DFT results

compound, space group, case, functional, result, experimental value
KCuZrF7, Cmcm, -, r²SCAN, density 4.06 g/cm³; energy above competing phases 5 meV/atom; cohesive energy 4.89 eV/atom, -
orthorhombic CsK₃O(NO₂)₂, "Immm, No. 71", -, r²SCAN, density 2.58 g/cm³; energy above competing phases 66 meV/atom; cohesive energy 3.46 eV/atom; states at Fermi level 0.30 per eV per atom, -
Cs2MgGe4, F-43m, "temperature: 300, doping: 20", r2SCAN's bands with HSE06's correction to the gap (with spin-orbit coupling), "calculated band gap with spin-orbit coupling, negative for an overlap 1.67 eV", -
MnAu2, Pnma, -, r²SCAN, net magnetic moment 0.0 μB per atom, "MnAu2 (I4/mmm): saturation moment per atom = 1.16 μB (in a saturating field, field-induced ferromagnetic state, above 20 kOe)"
hexagonal NaTl₂Ag₃S₃, "P6₃/mmc, No. 194", -, HSE06, calculated band gap 0.8 eV, -
monoclinic MnRuO₄, "P2₁/c, No. 14", transition: Néel, r2SCAN linear response, Curie-Weiss temperature by linear response -556 K, -
BeBCN3, Cmc21, -, r²SCAN, calculated band gap 1.9 eV, -
cubic AgCu₃SiS₄, "P4̄3m, No. 215", -, PBE, volume 18 Å³ per atom, -